Calculated properties

[DFT-r2SCAN] Ta2Al4C5 (No. 166): elongation of the equilibrium crystal shape = 1, equilibrium crystal shape (ECS) flatness = 1.43, relative area of the most exposed facet family in the Wulff construction = 62 %, area-averaged γ of the equilibrium crystal shape (ECS) = 1.458 J/m^2, formation energy of a 5 nm nanoparticle = -0.198 eV per atom, sphericity of the equilibrium crystal shape = 0.83